We ran r2SCAN on the (0001) surface of hexagonal SmCuSn in P6$_3$mc (Sm termination above Sn) and found that its electron work function is 3.21 eV.

We ran r2SCAN on the (001) surface of Ag2Mo2O7 in P-1 (ending in Ag over O) and found that its direction-averaged surface stress (tensile positive) is 1.2 N/m.

When the (10-11) surface of Y10In3Sn3 in P-62m (ending in Y over YSn) is calculated with r2SCAN, the electron work function is 3.26 eV.

We ran r2SCAN+rVV10 on monoclinic ordered Ta$_{0.5}$Nb$_{0.5}$S$_2$ in Pm and found that its electron affinity of the monolayer is 5.95 eV, its layer height h from lowest to highest nucleus is 3.14 Å, its strain ε of the layer when freed from the bulk is 0.0 %, its bulk layer spacing d is 6.15 Å and its distance of closest approach between atoms of different layers is 3.57 Å.